Compound  Space group  Case  Functional  Remark  Result
Rb₂MgCl₂Br₂  I4/mmm, No. 139  (1 0 0) facet, 5.0 Å thick layer  HSE06 hybrid DFT  -  ionization energy 6.82 eV
In₃BN₄  P6₃mc, No. 186  P_N (site 1 of 2), 1 out of 16  r²SCAN+SOC  doubtful: it includes the strain energy of another functional's geometry  substitution energy 1.17 eV
TaWO₄  -  film with its surfaces parallel to the (100) planes, approximately 8 Å in thickness, {001}-oriented in the parent tetragonal frame, niobium in place of the outermost tantalum  HSE06 hybrid DFT  doubtful: this k-mesh is coarse for a metal  work function 3.17 eV
MnGa₂O₄  C2/m, No. 12  (0 1 0) facet, 6.0 Å thick layer  r2SCAN meta-GGA  not the ground state  magnetic moment 0.71 μB per atom